1. Ti2TaSn (space group Fm-3m): r²SCAN heat of formation -0.22 eV per atom
2. Fe3O2(O2)3 (space group R-3m, #166): HSE06 calculated band-gap energy 0.08 eV
3. K3OBr (space group Pm-3m, #221), (110) surface plane: r²SCAN γ_surf 0.31 J m⁻²
4. Sc3ZnN (space group Imma, #74), (101) surface plane: r²SCAN γ_surf 1.54 J m⁻²
5. CoOF (space group P21): r²SCAN+U B0 167 GPa
6. Li4Fe3Cr3Sb2O16 (space group Cm, #8): r²SCAN+U modulus of rigidity 82 GPa, Young's modulus E 210 GPa
7. YNi4O8 (space group R-3m): r²SCAN calculated density 4.96 g/cm³, cohesive energy 5.03 eV per atom, D(EF) 0.29 per eV per atom
8. nickelskutterudite (NiAs3) (space group Im-3, #204): PBEsol+DMFT at 600 K with a fixed double counting magnetic-ion share of the DMFT DOS at the gap edge where that share is smaller (0 if gapless or if a wide band sets the gap) 0.00 %